Calculated properties

TiAlN2 (space group I41/amd), I trapped at a vacancy of Ti, I next to 6 N and 3 Ti, one Al atom moved from its own site to a site of Ti by r²SCAN (remark: not checked against measurements; the small cell strains the interstitial, raising its energy; the lone vacancy reconstructs, with one Al atom moved from its own site to a site of Ti) => vacancy trapping energy of interstitial iodine neglecting zero-point energy (positive when trapping is favorable) 4.11 eV, E_bind(I_i–vacancy) incl. ZPE (attraction positive) 4.11 eV